Simulation summary

DD-RSH-CAM run on MgZnSe2 (P-4m2), Cd on Zn's site, an ordered alloy (remark: a charge may not be stable; a further charge may be stable) finished: highest stable charge = 2 e, lowest stable charge = 0.00 e